Within r2SCAN, a (331)-oriented Heusler Ni2LiGe surface (non-spin-polarized) is found to have a work function of 3.78 eV. In6Se7 in P21/m was studied in r2SCAN, where its density equals 6.01 g/cm³, its energy above competing phases equals 40 meV/atom and its cohesive energy equals 3.11 eV/atom. Within r2SCAN, MnPb7Rb24F48 in P-1 is found to have a density of 4.57 g/cm³, an energy above competing phases of 33 meV/atom and a cohesive energy of 3.78 eV/atom. TaCuAg2Te4 in P-42m was studied in r2SCAN, where its volume equals 30.9 Å³ per atom.